Simulation summary

| Compound | Space group | System | Method | Result |
|---|---|---|---|---|
| LuCu₂Tl | Fm3̄m | - | DFT-PBEsol | lowest optical phonon at the zone centre (negative if imaginary) 110.1 cm⁻¹ |
| LaTi₂S₄I | P4/mmm | - | SevenNet-l3i5 (machine-learned potential) | lowest optical phonon at the zone centre (negative if imaginary) 21.41 cm⁻¹ |
| ScAlO₃ | C2/m | +0.8% biaxial strain parallel to (001) | DFT-PBEsol | lowest optical phonon at the zone centre (negative if imaginary) 109.5 cm⁻¹; mean electronic relative permittivity 3.811; long-wavelength refractive index (mean over directions) 1.952 |
| WC-type MoN | P6̄m2 | +2.4% biaxial strain parallel to (0001) | DFT-PBEsol | lowest optical phonon at the zone centre (negative if imaginary) 463.3 cm⁻¹ |
| RbK₅Br₆ | C2/m | - | MACE-MPA-0+D3(BJ) (machine-learned potential) | lowest optical phonon at the zone centre (negative if imaginary) 52.39 cm⁻¹ |
| ZrPtS₄ | - | 2D sheet, uniaxially strained in-plane by -1%, normal to a shortest lattice vector | SevenNet-0 (machine-learned potential) | lowest optical phonon at the zone centre (negative if imaginary) 41.15 cm⁻¹ |
| InGa2P2As | P3m1 | at 2 GPa | GFN1-xTB (tight binding) | lowest optical phonon at the zone centre (negative if imaginary) 33.82 cm⁻¹ |
| CuAu-ordered GaAlN₂ | - | -1% biaxial strain parallel to (001) | MACE-MPA-0+D3(BJ) (machine-learned potential) | lowest optical phonon at the zone centre (negative if imaginary) 242.9 cm⁻¹ |